Simulation summary

bare Si(100) p(2×2) surface with tilted dimers, surface Si atom (bonded to 3 Si, and to O of the adsorbate; 0.3 Å below the adsorbate-free surface's top heavy atom; one of 2 alike) beside reacted MoO2Cl2 (split into ClMoO2 (on Si) and Cl (on Si)), at a coverage of 0.85/nm² | r²SCAN ΔSCF on r²SCAN+rVV10 geometries (remark: its lab check passed, but had no case like this; other products may be lower) | core-level Si 2p3/2 binding energy (from the vacuum level of the adsorbate-free surface, calibrated to one measured line): 104.98 eV | core-level Si 2p3/2 binding-energy shift (relative to the substrate's own line): 0.74 eV | initial-state part of the Si 2p3/2 shift (relative to the substrate's own line): 0.52 eV | final-state (screening) part of the Si 2p3/2 shift (relative to the substrate's own line): 0.22 eV
a-Si3N4 with 4.3 NH2/nm² and 4.3 NH/nm², Si atom (in a molecule with no bond to the surface; bonded to 2 N and 2 C) of intact adsorbed SiMe2(NMe2)2, at a coverage of 0.86/nm² | PBEsol ΔSCF on r²SCAN+rVV10 geometries (remark: its lab check passed, but had no case like this; one small patch, and a learned potential made the glass; the surface is metastable, as it has a lower form) | core-level Si 2p3/2 binding energy (from the vacuum level of the adsorbate-free surface, calibrated to one measured line): 105.29 eV | core-level Si 2p3/2 binding-energy shift (relative to the substrate's own line): 0.18 eV
fluorine-terminated (101) surface of α-cristobalite SiO2 with 4.9 F atoms/nm², surface Si atom (bonded to 3 O and F, and to N of the adsorbate; 1.5 Å below the adsorbate-free surface's top heavy atom) beside intact adsorbed Zr(NMe2)4, at a coverage of 0.61/nm² | r²SCAN ΔSCF on r²SCAN+rVV10 geometries (remark: its lab check passed, but had no case like this; at best metastable, as a reacted form is lower) | core-level Si 2p3/2 binding energy (from the vacuum level of the adsorbate-free surface, calibrated to one measured line): 109.35 eV | core-level Si 2p3/2 binding-energy shift (relative to the substrate's own line): -0.43 eV | initial-state part of the Si 2p3/2 shift (relative to the substrate's own line): 0.06 eV | final-state (screening) part of the Si 2p3/2 shift (relative to the substrate's own line): -0.49 eV
bare CoSi2(111) slab whose topmost trilayer is Si–Co–Si, surface Si atom (bonded to 3 Co and Si, and to Hf of the adsorbate; level with the adsorbate-free surface's top heavy atom) beside intact adsorbed HfI4, at a coverage of 0.91/nm² | RPBE ΔSCF on r²SCAN+rVV10 geometries (remark: its lab check passed, but had no case like this; at best metastable, as a reacted form is lower) | core-level Si 2p3/2 binding energy (from the Fermi level, calibrated to one measured line): 98.86 eV | core-level Si 2p3/2 binding-energy shift (relative to the substrate's own line): -0.63 eV
bare (001) surface of C54-TiSi2, surface Si atom (bonded to Si and 4 Ti, and to Ga of the adsorbate; level with the adsorbate-free surface's top heavy atom) beside reacted GaCl3 (split into Ga (on Si) and 3 × Cl (on Ti)), at a coverage of 0.64/nm² | r²SCAN ΔSCF on r²SCAN+rVV10 geometries (remark: its lab check passed, but had no case like this; the thin slab distorts; the surface is metastable, as it has a lower form; other products may be lower) | core-level Si 2p3/2 binding energy (from the Fermi level, calibrated to one measured line): 99.08 eV | core-level Si 2p3/2 binding-energy shift (relative to the substrate's own line): 0.11 eV | initial-state part of the Si 2p3/2 shift (relative to the substrate's own line): 0.28 eV | final-state (screening) part of the Si 2p3/2 shift (relative to the substrate's own line): -0.17 eV
bare Mo(110), Si atom (bonded to 2 F, and to 3 Mo of the surface) of intact adsorbed SiF2, coverage 0.89 per nm² | PBEsol ΔSCF on r²SCAN+rVV10 geometries (remark: its lab check passed, but had no case like this) | core-level Si 2p3/2 binding energy (from the Fermi level, calibrated to one measured line): 100.52 eV
bare α-Al2O3(0001), Si atom (in C6H16NSi; bonded to 2 H and N, and to 2 O of the surface) of the adsorbed product of the step SiH3* → SiH2* + H* (earlier: SiH3(NiPr2) dissociates at its bond to NiPr2), coverage 0.73 per nm² | HSE06 ΔSCF on r²SCAN+rVV10 geometries (remark: its lab check passed, but had no case like this; the product may have lower forms) | core-level Si 2p3/2 binding energy (from the vacuum level of the adsorbate-free surface, calibrated to one measured line): 106.29 eV
Si0.5Ge0.5(100)-(2×1):Cl with one Cl per dimer atom, surface Si atom (bonded to 3 Ge, and to F of the adsorbate; 3.3 Å below the adsorbate-free surface's top heavy atom) beside reacted ClF3 (split into Cl (on Si) and 3 × F (on Si)), at a coverage of 0.82/nm² | r²SCAN ΔSCF on r²SCAN+rVV10 geometries (remark: one random arrangement of the alloy; other products may be lower) | core-level Si 2p3/2 binding energy (from the vacuum level of the adsorbate-free surface, calibrated to one measured line): 106.31 eV | core-level Si 2p3/2 binding-energy shift (relative to the substrate's own line): 1.00 eV | initial-state part of the Si 2p3/2 shift (relative to the substrate's own line): 0.68 eV | final-state (screening) part of the Si 2p3/2 shift (relative to the substrate's own line): 0.32 eV
bare (101) surface of anatase TiO2, Si atom (in Cl2HSi; bonded to H and 2 Cl, and to O of the surface) of reacted SiHCl3 (split into Cl2HSi (on O and Ti) and Cl (on Ti)), at a coverage of 0.86/nm² | PBEsol ΔSCF on r²SCAN+rVV10 geometries (remark: its lab check passed, but had no case like this; other products may be lower) | core-level Si 2p3/2 binding energy (from the vacuum level of the adsorbate-free surface, calibrated to one measured line): 107.98 eV
Ru(0001)-p(2×2)-O (θ = 1/4, hcp sites), Si atom (bonded to H and 2 N, and to O and Ru of the surface) of intact adsorbed SiH2(NMe2)2, at a coverage of 0.99/nm² | r²SCAN ΔSCF on r²SCAN+rVV10 geometries (remark: its lab check passed, but had no case like this; at best metastable, as a reacted form is lower; a bond of the surface opens) | core-level Si 2p3/2 binding energy (from the Fermi level, calibrated to one measured line): 100.43 eV
bare monoclinic HfO2(-111), Si atom (bonded to 2 H and 2 N, and to O of the surface) of intact adsorbed SiH2(NHtBu)2, coverage 0.76 per nm² | r²SCAN ΔSCF on r²SCAN+rVV10 geometries (remark: its lab check passed, but had no case like this; at best metastable, as a reacted form is lower) | core-level Si 2p3/2 binding energy (from the vacuum level of the adsorbate-free surface, calibrated to one measured line): 106.81 eV
bare 4H-SiC(11-20), surface Si atom (bonded to 3 C, and to O of the adsorbate; 0.1 Å below the adsorbate-free surface's top heavy atom) beside intact adsorbed MeOH, at a coverage of 0.93/nm² | HSE06 ΔSCF on r²SCAN+rVV10 geometries (remark: at best metastable, as a reacted form is lower) | core-level Si 2p3/2 binding energy (from the vacuum level of the adsorbate-free surface, calibrated to one measured line): 105.78 eV | core-level Si 2p3/2 binding-energy shift (relative to the substrate's own line): 0.22 eV